| Compound | Case | Functional | Remark | Result |
|---|---|---|---|---|
| Ga$_{2}$O$_{3}$ in the amorphous phase | O atom (bonded to 3 Ga; 3.41 Å from the defect) at interstitial H (charge -1; as a hydroxyl; nearest metals Ga at 2.5 Å, Ga at 2.5 Å, Ga at 2.7 Å, Ga at 2.9 Å and Ga at 3.1 Å) | HSE06 on r2SCAN geometries | such values missed their lab check; a learned potential made the glass; metals trap two of the electrons | quadrupole coupling C_Q of ¹⁷O 5.45 MHz |
| alpha-cristobalite SiO$_{2}$ (101) surface carrying 4.9 × 10¹⁴ single silanols/cm² | band of the Hf-O stretch of OH bonded to Hf (one mode per cell) at the reacting site before the step Hf-O-H* + Ti(OMe)4 → Hf-O-Ti(OMe)3* + MeOH (earlier: HfCl4 binds at O-H and loses Cl as HCl, then H2O replaces the grafted group's Cl with OH, releasing HCl (three times)), cell area 1.6 nm² | GGA-PBEsol | not checked against measurements; less sure, as it couples to atoms that were held; rough, from few k-points | infrared intensity (per cell, summed over both in-plane directions) 180 km/mol |
| interstitial H near the Al$_{2}$O$_{3}$/In-terminated InP(001) interface | 4.4 Å into the amorphous Al2O3 from interface 1, the upper cation-terminated (001) face of InP against Al2O3, bonded to 1 O at charge +1, bonded to 2 Al at charge -1 | HSE | one site in one model; its depth differs with its charge | net spin moment (charge state +1) 0.00 μB; length of the H atom's shortest bond, to O (charge state +1) 0.978 Å; intrinsic atomic orbital (IAO) charge of the H atom (charge state +1) 0.39 e |
| amorphous In-Ga oxide (In:Ga = 2:1) | In atom (bonded to 5 O; 2.92 Å from the defect) at interstitial H (charge -1; as H on metal; nearest metals Ga at 1.6 Å, In at 2.3 Å, In at 2.9 Å, In at 3.5 Å and In at 3.6 Å) | r²SCAN | not checked against measurements; a learned potential made the glass; usually not the lowest form at this charge; includes a lasting rearrangement of the glass; without the cell's charged background, about 0.2 eV higher per unit of positive charge; with the core hole its sign may differ | initial-state In 1s binding-energy shift (relative to its element's mean in the defect-free film) -0.07 eV; initial-state In 1s binding-energy shift (relative to the same atom without the defect) -0.02 eV |